DFT results

At the HSE06+D3(BJ) level, LiH2I (space group P21/m) (remark: doubtful: the k-points may have missed a band edge, or a crossing of bands) shows a calculated minimum direct band gap of 5.878 eV.
According to BEEF-vdW, V7Ni (space group I4/mmm, #139) has a DOS within ~0.2 eV of E_F of 1.036 states/eV per atom.
According to r²SCAN, ordered Mo0.5W0.5Si2 (space group P4/nmm, #129) (+2% biaxial strain parallel to (001)) has a DOS within ~0.4 eV of E_F of 0.097 states/eV per atom, an E(ε) − E(0) of 16.49 meV/atom and a mean in-plane stress (negative in compression) of 9.580 GPa.
According to r²SCAN, BeHg3Te4 (space group I-42m, #121) has a bulk modulus K of 44 GPa.
According to r2SCAN-L, Mg6PbO8 (space group Fm-3m, #225) has a calculated band gap E_g of 2.57 eV.
According to vdW-DF3-opt2, Zn3Hg2STe4 (space group R3m) has a volume of 29.5 Å³/atom.
According to r²SCAN, ZrTa5B6 (space group C2/m, #12) (-1% biaxial strain parallel to (001)) has a longest Ta bond length in the first coordination shell of 2.342 angstrom and a (001) out-of-plane strain of 0.633 %.
According to r²SCAN, Ni3AuC (space group Pm-3m, #221) (in the Ni3AuO lattice) has a DOS within ~0.2 eV of E_F of 0.652 states/eV per atom, a spin polarisation near the Fermi level of 15.32 %, a G_H of 67.11 GPa, a Hill Young's modulus E_H of 181.4 GPa, a C11 of 326.8 GPa and a C12 of 142.5 GPa.